Computed values

r²SCAN run on FeRu₄Ga₃ intermetallic [I4/mmm] finished: Fe 3d electron count per atom (filled states) = 6.4, mean energy of the filled iron 3d states measured from the Fermi level = -3.51 eV, Ru 4d electron count per atom (filled states) = 7.5, mean energy of the filled ruthenium 4d states measured from the Fermi level = -2.31 eV, Ga 4s electron count per atom (filled states) = 1.0, mean energy of the filled gallium 4s states measured from the Fermi level = -7.50 eV
r²SCAN run on Na4Zr2TiO4(CO3)4 [C2/c] finished: O 2p electron count per atom (filled states) = 4.8, oxygen 2p band centre (filled states only, valence band top at zero) = -2.65 eV
r²SCAN run on half-Heusler BiHoPd finished: Ho 5d electron count per atom (filled states) = 2.0, mean energy of the filled holmium 5d states measured from the Fermi level = -2.99 eV, Pd 4d electron count per atom (filled states) = 9.3, mean energy of the filled palladium 4d states measured from the Fermi level = -3.95 eV, Bi 6s electron count per atom (filled states) = 1.6, mean energy of the filled bismuth 6s states measured from the Fermi level = -11.76 eV
r²SCAN run on FeCuZn intermetallic [I4mm] finished: Fe 3d electron count per atom (filled states) = 6.8, mean energy of the filled iron 3d states measured from the Fermi level = -2.83 eV, Cu 3d electron count per atom (filled states) = 9.8, mean energy of the filled copper 3d states measured from the Fermi level = -3.33 eV, Zn 3d electron count per atom (filled states) = 10, mean energy of the filled zinc 3d states measured from the Fermi level = -7.75 eV
r²SCAN run on MoRh₃Pt₁₂ intermetallic [P4/mmm] finished: Mo 4d electron count per atom (filled states) = 5.1, mean energy of the filled molybdenum 4d states measured from the Fermi level = -3.53 eV, Rh 4d electron count per atom (filled states) = 8.2, mean energy of the filled rhodium 4d states measured from the Fermi level = -2.49 eV, Pt 5d electron count per atom (filled states) = 8.9, mean energy of the filled platinum 5d states measured from the Fermi level = -3.75 eV
r²SCAN run on As₄HfNi₂Pd₂Zr₂ [Pm] finished: Hf 5d electron count per atom (filled states) = 3.0, mean energy of the filled hafnium 5d states measured from the Fermi level = -3.22 eV, Zr 4d electron count per atom (filled states) = 3.2, mean energy of the filled zirconium 4d states measured from the Fermi level = -3.04 eV, Ni 3d electron count per atom (filled states) = 8.9, mean energy of the filled nickel 3d states measured from the Fermi level = -2.08 eV
r²SCAN run on BaAg6Se4 [P-6m2] finished: Ag 4d electron count per atom (filled states) = 9.9, mean energy of the filled silver 4d states measured from the Fermi level = -3.87 eV, Ba 5p electron count per atom (filled states) = 6.0, mean energy of the filled barium 5p states measured from the Fermi level = -13.01 eV, Se 4p electron count per atom (filled states) = 5.0, mean energy of the filled selenium 4p states measured from the Fermi level = -2.74 eV
r²SCAN run on O₁₂Rb₂SnTe₃ [R-3m] finished: Rb 4p electron count per atom (filled states) = 6.0, rubidium 4p band centre (filled states only, valence band top at zero) = -8.34 eV, Sn 5s electron count per atom (filled states) = 0.6, tin 5s band centre (filled states only, valence band top at zero) = -6.74 eV, Sn 5p electron count per atom (filled states) = 0.9, tin 5p band centre (filled states only, valence band top at zero) = -4.23 eV